Crystal; System; Theory; Remark; Bond length averaged over surface oxygen atoms attached to 1 cation [Å]; Bader charge averaged over surface O atoms with 1 cation–O bond [e]; avg. bond length of surface O (CN = 2) [Å]; Mean net Bader charge of surface O coordinated to 2 metal atoms [e]; avg. bond length of surface O (CN = 3) [Å]; Mean net Bader charge of surface O coordinated to 3 metal atoms [e]
M-phase (P21/c) ZrO2 (101) film with 3 layers of metal ions and vacuum on both sides; adsorbate-free; r²SCAN+rVV10; "not checked against measurements; it may have no barrier to the lower form; only metastable"; 1.79; -1.15; 1.98; -1.25; 2.13; -1.31